Simulation summary

* O3-NaTiO2 (R-3m), neutral Ti vacancy, 28-atom cell, from the pure elements: PET-OMat-S (machine-learned potential) E$_{form}$ 1.01 eV
* Ga$_2$PSb (P3m1), neutral P monovacancy (VP), relative to the pure elements, supercell of 36 atoms: GGA-PBEsol E$_{form}$ 1.63 eV